First-principles data

Crystal, Symmetry, Case, Theory, Remark, Result
In5SnSb3Te, P1, neutral In vacancy, r²SCAN+rVV10, -, vacancy-induced change in total magnetic moment 0.00 μB
Ca3Ni4Ga4, I-43m, "(321) surface, no spin", DFT (r2SCAN), -, surface energy per unit area 1.29 J/m^2
TiCr₂AlC₂(101̄0), P6₃/mmc, -, DFT (r2SCAN), -, surface energy per unit area 2.00 J/m^2
Sm₂Ir₂Ge(101), Immm, -, DFT (r2SCAN), -, surface energy per unit area 1.26 J/m^2
BaTi₆O₁₃, P1̄, Pt_Ti, "the study of a defect (r²SCAN, against HSE06's band edges)", -, mid-gap defect formation energy in the most favourable chemical-potential limit 0.60 eV
MAB phase Mn₂AlB₂(010), -, -, PET-MAD, -, "E_ads(CH₄, molecular) (MLIP energies and geometries) -0.46 eV"
CaLa8Ir4, C2/m, (40-1) surface, DFT (r2SCAN), -, surface energy per unit area 0.69 J/m^2
Gd₆Zn₂₃, Fm3̄m, -, DFT (r2SCAN), -, magnetic moment 0.00 μ_B/atom
Bi₅O₄F₇, Aea2, -, DFT (r2SCAN), -, volume 14.8 Å³/atom
KSmGeSe₄(100), P2₁, against: water, r²SCAN+rVV10, 4f levels left out, ionization potential (semilocal DFT) 6.05 eV; electron affinity at the semilocal level 4.02 eV
LaY₇Pd₄₀Sn₈, I4/mmm, -, DFT (r2SCAN), -, volume 18.1 Å³/atom
CuBe₂GaS₄, I4̄2m, Ni_Ga, "r²SCAN, against HSE06's band edges", -, donor level below the CBM 3.18 eV; acceptor ionisation energy (EA − EV) 1.08 eV; deepest defect level measured from the nearest band edge 1.08 eV
Mg₄RhAg₃, P4/mmm, -, DFT (r2SCAN), -, "specific surface energy of the easiest face in its most favourable termination 0.64 J/m^2; Φ (lowest-energy face, lowest-energy termination) 3.03 eV"
TlSe-type TlInS₂, -, -, DD-RSH-CAM with spin-orbit coupling, -, calculated Eg^dir − Eg (DD-RSH-CAM) 0.00 eV
G-phase Zr₆Co₁₆Ge₇, -, -, DFT (r2SCAN), -, density ρ 8.56 g/cm³; energy relative to the most stable decomposition products 37 meV per atom; cohesive energy 5.12 eV/atom; DOS at the Fermi level 0.40 per eV per atom
Mn₃Co₄Al, I4/mmm, -, DFT (r2SCAN), -, calculated bandgap energy 0.00 eV